Computed values

DFT-PBE predicts that C4 Hf1 Nb3 (space group P-43m, cubic) has a formation energy of -0.14 eV per atom.

PET-MAD-S 1.6 (machine-learned potential) predicts that Hf3CN2 (space group P6322) (+1.6% biaxial strain in the (0001) plane) has a volume of 12.2 Å³ per atom.

DFT-PBEsol predicts that iron monotelluride (FeTe) (space group Cmcm, orthorhombic) (remark: doubtful) has a lattice constant a of 3.824 Å and a lattice constant c of 5.260 Å.

DFT-PBE gives ZrO2 (space group P42/nmc) (-2.4% biaxial strain in the (001) plane) a lowest optical phonon at the zone centre (negative if imaginary) of 115.0 cm⁻¹.

DFT (LDA) predicts that Hf3Ta2Nb2N7 (space group R3m) has a density of states within about 0.4 eV of the Fermi level of 0.372 states/eV per atom.

DFT-PBE gives Cd1 S4 Sn3 (space group R-3m, rhombohedral) (uniaxial [0001] strain of +3%) a lattice constant a of 4.049 Å, a lattice constant c of 40.95 Å, a density of 5.112 g/cm³, a mean distance to the nearest neighbour of 2.878 Å, a shortest distance from Cd to its first shell of neighbours of 2.802 Å and a longest distance from Cd to its first shell of neighbours of 2.802 Å.

DFT (LDA) gives Ni1 Ru1 (space group R-3m, rhombohedral) (+3% (0001) biaxial strain) a calculated band gap of 0.00 eV.

SevenNet-l3i5 (machine-learned potential) predicts that As1 Cd4 O4 Y1 (space group P4/mmm, tetragonal) has a shear modulus (Hill average) of 28.71 GPa, a Young's modulus (Hill average) of 77.05 GPa, an elastic constant C11 of 143.3 GPa, an elastic constant C12 of 72.27 GPa, an elastic constant C13 of 48.71 GPa and an elastic constant C33 of 115.6 GPa.

PET-OMat-S (machine-learned potential) gives PtNi3Al4 (space group P4/mmm) (+2% biaxial strain in the (100) plane) a volume of 12.9 Å³ per atom.

PW91 gives C2 Pb1 Si1 (space group P3m1, trigonal) (-1.5% (10-10) biaxial strain) a calculated smallest direct gap of 0.878 eV.

DFT (r2SCAN) predicts that RbPtFeF5 (space group Imma) has a net magnetic moment of 0.00 μB per atom.

DFT (r2SCAN) predicts that Nb1 O4 Ti1 (space group Cmmm, orthorhombic) (+3% (001) biaxial strain) has a volume of 11.5 Å³ per atom.